| formula | symmetry | method | remark | result |
|---|---|---|---|---|
| RbNaTl2Cl8 | I-4 | r2SCAN+rVV10 shifted to the HSE06 gap | - | refractive index at long wavelengths 1.81; electronic permittivity 3.29; refractive index at 589 nm 1.87; birefringence at long wavelengths 0.038; birefringence at 589 nm 0.043; Abbe number 17 |
| 2H-NiAgO₂ | P6₃/mmc | r2SCAN+U | - | states at the Fermi level per eV per atom of its element (Ag 4d) 0.13; states at the Fermi level per eV per atom of its element (Ni 3d) 0.34; states at the Fermi level per eV per atom of its element (O 2p) 0.39 |
| La6RuRh2Pd | R3 | r2SCAN meta-GGA | - | reflectance (450 nm) 49 %; reflectance (550 nm) 50 %; reflectance (633 nm) 51 %; reflectance (650 nm) 51 % |
| C₁₂H₁₈Cd₃N₁₂O₂S₄ | P-1 | r2SCAN+rVV10 | - | electrons per atom (filled shells, Cd 4d) 10; band centre from the valence band top (filled shells, Cd 4d) -6.94 eV; electrons per atom (filled shells, C 2p) 2.6; band centre from the valence band top (filled shells, C 2p) -5.98 eV; electrons per atom (filled shells, O 2p) 5.2; band centre from the valence band top (filled shells, O 2p) -3.42 eV |
| C₁₂H₂₀Cl₈N₂Ni₃O₂ | P-1 | r2SCAN+rVV10 | - | gap slope with pressure -53.9 meV/GPa; calculated gap slope with log volume 1.01 eV; calculated least direct gap slope with log volume 1.05 eV; log moment slope with log volume 0.00; hydrostatic bulk modulus 18.8 GPa |
| SrBa₃Si₂O₈ | P-3m1 | r2SCAN meta-GGA | - | bulk modulus 82 GPa |
| Pd₅Y₂Ge₃ | Cmc2₁ | r2SCAN meta-GGA | - | mean Bader charge (Y) 1.75 e; mean Bader charge (Pd) -0.64 e; mean Bader charge (Ge) -0.10 e |
| Nd₃LiSiS₇ | P6₃ | HSE06 hybrid DFT | 4f levels left out | calculated least direct gap 2.85 eV |
| Cu₄IrY | F-43m | r2SCAN meta-GGA | - | formation energy -0.2 eV per atom |
| Ac5Ta2O12 | C2/m | r2SCAN meta-GGA | - | electron effective mass 13.00 electron masses |
| AgPd₆Fe | P4/mmm | r2SCAN meta-GGA | - | volume 15 Å³ per atom |
| C13H9N7O8S2Zn | C2/c | r2SCAN+rVV10 | - | energy above hull 390 meV/atom; cohesive energy 4.88 eV/atom; density 2.01 g/cm³ |
| Sc5Pd4Au | P4/mmm | r2SCAN meta-GGA | - | volume 18 Å³ per atom |
| MnBaS₃ | C2/c | r2SCAN meta-GGA | - | electron effective mass 1.20 electron masses |
| CuAgBr₂ | Cm | r2SCAN+rVV10 shifted to the HSE06 gap | - | calculated onset above band gap 0.26 eV; onset of direct absorption at 10 per μm 4.22 eV; direct absorption at 589 nm 0.00 per μm; efficiency of an ideal solar cell 0.5 μm thick by direct absorption 8.2 % |
| IrRhP | F-43m | r2SCAN meta-GGA | - | mean Bader basin volume (Rh) 14.4 Å³; mean Bader basin volume (Ir) 16.9 Å³; mean Bader basin volume (P) 10.8 Å³ |
| Mn₄K₃F₁₂ | Im-3m | r2SCAN+U | - | permittivity at 633 nm (ε1) 1.0; permittivity at 633 nm (ε2) 0.08 |
| Rb4LaNd3Se8 | R-3m | r2SCAN+rVV10 | - | electron mass (in the ab plane) 0.55 m_e; electron mass (along c) 0.75 m_e |
| Sc5CS4 | I4/mmm | r2SCAN meta-GGA | - | volume 17 Å³ per atom |
| GdHfF7 | P21 | r2SCAN meta-GGA | - | hole mass (along b) 22 m_e |
| Mn₄AgS₈ | F-43m | r2SCAN meta-GGA | - | field gradient Vzz (Ag) 0.00 ×10²¹ V/m²; field gradient Vzz (Mn) -0.92 ×10²¹ V/m²; field gradient's asymmetry (Mn) 0.00; quadrupole coupling size (Mn) 7.36 MHz; highest NQR line (Mn) 2.21 MHz |
| GaZn₃Au₇ | C2/m | r2SCAN meta-GGA | - | reflectance (450 nm) 73 %; reflectance (550 nm) 78 %; reflectance (633 nm) 79 %; reflectance (650 nm) 79 % |
| GaAg₃Sr₂ | Pmm2 | r2SCAN meta-GGA | - | interband ε2 (0.5 eV) 59; interband ε2 (0.75 eV) 45; interband ε2 (1 eV) 32; interband ε2 (1.25 eV) 22; interband ε2 (1.5 eV) 12; interband ε2 (2 eV) 8.7 |
| Mn₂LaCaO₆ | Pmn2₁ | r2SCAN+U | - | plasma frequency 2.98 eV; rms Fermi velocity 5.31 ×10⁵ m/s; resistivity times mean free path 31.1 ×10⁻¹⁶ Ω m²; lowest plasma frequency 2.88 eV; highest plasma frequency 3.04 eV; resistivity times mean free path along best axis 30.2 ×10⁻¹⁶ Ω m² |